Computed values

Q: What does r²SCAN give for an In atom (bonded to 6 O; 3.40 Å from the defect) at an O vacancy holding one H (charge +1; as H on metal; the missing O was bonded to 2 Ga and 1 Zn; nearest metals Ga at 1.8 Å, Ga at 2.0 Å, Zn at 2.7 Å, Zn at 2.9 Å and Zn at 3.2 Å) in a-InGaZnO4 (cooling rate 3 K/ps) (remark: such values missed their lab check, which had only other elements; a learned potential made the glass)?
A: The ¹¹⁵In NMR quadrupolar coupling parameter C_Q is -136 MHz and the quadrupolar asymmetry parameter η_Q is 0.72.